low-cristobalite SiO2(101) carrying 4.9 non-geminal silanols per nm², with 2.5 HCl per nm² added, one impact of a neutral 25 eV Ar atom, incident along the normal, aimed at a point 0.1 Å from the highest Si atom, on a line that passes 1.16 Å from H 0.5 Å above the top and 0.81 Å from O 0.1 Å below the top, slab at 0 K, at the moment of the greatest force on the projectile by r2SCAN molecular dynamics (remark: the total energy wasn't well conserved; one trajectory, not a mean) -> kinetic energy E_kin of the bombarding particle 13.91 eV
monoclinic HfO2(001) after amination, with bridge-bonded NH2 at 3.8 nm⁻² and bridge-bonded OH at 3.8 nm⁻², surface Hf atom (bonded to 5 O and N, and to O of the adsorbate; 1.2 Å below the adsorbate-free surface's top heavy atom; one of 2 alike) beside reacted HCOOH (split into CHO2 (on Hf) and H (on N)), coverage 0.95 per nm² by HSE06 ΔSCF on r2SCAN+rVV10 geometries (remark: its lab check passed, but had no case like this; the surface is metastable, as it has a lower form; other products may be lower; less sure for a transition metal in a compound) -> Hf 4f7/2 chemical shift referenced to the substrate's own Hf 4f7/2 line -0.01 eV
heavily doped SiGe (F-43m) with 1.56% substitution of Si by Se ([Se] = 3.7×10²⁰ cm⁻³), ordered alloy, periodic array of neutral dopants, at the undoped r2SCAN lattice, site symmetry -43m, no spin-orbit coupling by LAK on r2SCAN geometries (remark: not checked against measurements; its carriers are neither clearly free nor bound) -> calculated average position of the impurity-derived gap band with respect to the valence band top 0.92 eV, calculated lowest energy of the dopant-induced band in the gap, referenced to the top of the valence band 0.56 eV, calculated in-gap impurity band top (VBM = 0) 1.03 eV, occupancy of the in-gap impurity band 98 %, weight of the in-gap impurity states on the Se site 12 %, projection of the in-gap impurity band onto the atoms adjacent to Se 44 %
clean Cu(100), one impact of a neutral 50 eV Ar atom, incident along the normal, on a line that passes 0.95 Å from Cu at the top and 1.75 Å from Cu at the top, slab at 0 K, depths below the host's highest atom, negative above it by r2SCAN molecular dynamics (remark: one trajectory, not a mean) -> instantaneous projectile kinetic energy (t = 0.8 fs) 50.03 eV, instantaneous projectile kinetic energy (t = 5 fs) 50.00 eV, instantaneous projectile kinetic energy (t = 9.2 fs) 49.78 eV, instantaneous projectile kinetic energy (t = 13.4 fs) 48.74 eV, instantaneous projectile kinetic energy (t = 17.7 fs) 42.43 eV, instantaneous projectile kinetic energy (t = 21.7 fs) 25.67 eV